First-principles data

Task: estimate the GGA-PBEsol result for CaLa2PtO (P4/mmm) (remark: without LO-TO splitting).
Answer: highest-frequency Γ mode without LO–TO splitting 470 cm-1

Task: estimate the r²SCAN result for ZnInGaSnN4 (Pm) (remark: without LO-TO splitting).
Answer: highest-frequency Γ mode without LO–TO splitting 673 cm-1